crystal, case, theory, remark, "Ge 3d5/2 core-level binding energy (CLBE, from the surface's pre-adsorption vacuum level, aligned to one measured peak) [eV]", ΔE_B(Ge 3d5/2) relative to the substrate line [eV], initial-state contribution to the Ge 3d5/2 core-level shift relative to the substrate peak [eV], final-state term of ΔE_B(Ge 3d5/2) relative to the substrate peak [eV]
clean Ge(100)-p(2×2) surface with asymmetric dimers, "surface Ge atom (bonded to 3 Ge, and to C of the adsorbate; 0.4 Å below the adsorbate-free surface's top heavy atom) beside reacted AlMe3 (split into C2H6Al (on Ge) and CH3 (on Ge)), surface coverage 0.78 nm⁻²", r²SCAN ΔSCF on r²SCAN+rVV10 geometries, "its lab check passed, but had no case like this; a 3p hole stands in for the 3d one; other products may be lower", 33.75, -0.05, -0.20, 0.15
Si₀.₅Ge₀.₅(100)-2×1 with 1 ML of H (one on every dimer atom), "surface Ge atom (bonded to H and 2 Ge, and to Br of the adsorbate; level with the adsorbate-free surface's top heavy atom) beside reacted Br2 (split into Br (on Ge) and Br (on Si)), surface coverage 0.82 nm⁻²", r²SCAN ΔSCF on r²SCAN+rVV10 geometries, "its lab check passed, but had no case like this; one random arrangement of the alloy; a 3p hole stands in for the 3d one; other products may be lower", 34.37, 0.74, 0.42, 0.32